First-principles data

[PBEsol] SrCo4Ge6 (space group I-42m, no. 121): K_0 = 133 GPa